Calculated properties

Q: What does r2SCAN+rVV10 give for layered hexagonal phase of AlN containing calcium at 16.7% and hafnium at 16.7% of the cation sites, constrained to stay flat (clamped to the wurtzite phase's (0001) plane at 0% biaxial strain, one quasi-random Al32Ca8Hf8N48 cell)?
A: The ECN(Al) is 3.4, the d$_{mean}$(Al), bond length is 1.855 Å, the ECN(Ca) is 4.5, the d$_{mean}$(Ca), bond length is 2.208 Å, the ECN(Hf) is 4.2 and the d$_{mean}$(Hf), bond length is 2.044 Å.

Task: estimate the r2SCAN result for a Zn atom (bonded to 4 O; 3.96 Å from the defect) at interstitial H (charge -1; as H on metal; nearest metals Zn at 1.7 Å, Zn at 1.7 Å, Zn at 2.2 Å, Zn at 2.8 Å and Zn at 3.4 Å) in amorphous Ga-Zn oxide (Ga:Zn = 1:5) (remark: not checked against measurements; a learned potential made the glass; usually not the lowest form at this charge; without the cell's charged background, about 0.2 eV higher per unit of positive charge; with the core hole its sign may differ).
Answer: initial-state Zn 1s core-level shift (CLS) from the mean Zn binding energy in the defect-free film 0.07 eV and Zn 1s binding energy shift in the initial-state approximation, relative to the same atom without the defect -0.01 eV

Task: estimate the HSE06 result for a Ge dangling bond (backed by two Si and one Ge) near the interface of SiO2 on relaxed Si0.25Ge0.75(001) (1.4 Å into the Si0.25Ge0.75 from interface 1, total charge 0, reaction: Ge• + NH3 → Ge-NH2 + H) (remark: one path at one site in one model; the bonds that change differ from those named; the released atom ends up bonded, not free; an end point may not be fully relaxed; the path dips below its start; the products have a lower arrangement; not checked against measurements).
Answer: ΔE$_{rxn}$ 0.63 eV

Task: estimate the HSE06 result for a V_O–2F complex near the a-Al$_{2}$O$_{3}$/β-Ga$_{2}$O$_{3}$($\bar{2}$01) interface (1.1 Å into the β-Ga2O3 from interface 1) (remark: one site in one model; not checked against measurements).
Answer: binding energy (positive if bound) relative to 2 separate atoms of interstitial F 4.5 Å into the β-Ga2O3 (Fermi level at the CBM of β-Ga2O3) 2.06 eV

Q: What does PBEsol give for (10$\bar{1}$1) cleavage of Co (cobalt) (space group P6$_{3}$/mmc) (cut between atomic planes 1.56 Å apart)?
A: The cohesive stress at a rigid separation of 1.05 Å is 30.1 GPa, the cohesive stress at a rigid separation of 1.4 Å is 21.3 GPa, the cohesive stress at a rigid separation of 1.9 Å is 11.5 GPa, the cohesive stress at a rigid separation of 2.6 Å is 4.22 GPa and the cohesive stress at a rigid separation of 3.6 Å is 0.63 GPa.

Task: estimate the binary-encounter-Bethe (BEB) theory on G0W0 levels//ωB97X-D3(BJ) result for gaseous Cr(C6H6)(CO)3 (name: (benzene)tricarbonylchromium) (remark: not checked against measurements).
Answer: σ$_{ion}$ (total, electron impact, 8 eV) 0.315 Å², σ$_{ion}$ (total, electron impact, 10 eV) 1.12 Å², σ$_{ion}$ (total, electron impact, 12 eV) 2.05 Å², σ$_{ion}$ (total, electron impact, 15 eV) 4.07 Å², σ$_{ion}$ (total, electron impact, 20 eV) 9.38 Å² and σ$_{ion}$ (total, electron impact, 30 eV) 17.8 Å²

Q: What does ωB97M-V/C-PCM//B3LYP-D4 give for the aqueous cleavage of the Si-O bond of Si(OH)3-OB(OH)2 (a cluster model of borosilicate glass) by HF2⁻ with NH4⁺ (3 further explicit waters, etchant at 1 mol/L, its parts already together, associative path) (remark: this method missed its lab check)?
A: The Gibbs free energy of the reactant complex relative to the separated reactants at 25 °C is 8.5 kJ/mol, the relative Gibbs energy of TS1 (Si-F formation, 25 °C, separated reactants taken as zero) is 32.5 kJ/mol, the ΔG for forming the first intermediate, an adduct, from the separate reactants at 25 °C is 24.0 kJ/mol, the ΔG‡ of TS2 (2 H transfers) measured from the separated reactants at 25 °C is 39.9 kJ/mol, the free energy of intermediate 2 (an adduct) with respect to the isolated reactants at 25 °C is 31.1 kJ/mol and the relative Gibbs energy of TS3 (Si-O scission, 25 °C, separated reactants = 0) is 32.8 kJ/mol.

Task: estimate the ωB97M-V//ωB97X-D3(BJ) result for gaseous Ni(EtCp)(HCOO).
Answer: ground-state multiplicity 3